First-principles data

When BiSbV2O8 [Pnc2] is calculated with PBEsol (remark: doubtful: the cell and its end members may not have kept one structure), the energy of mixing from BiVO4 and SbVO4 in the Pbcn structure is -3.696 meV/atom.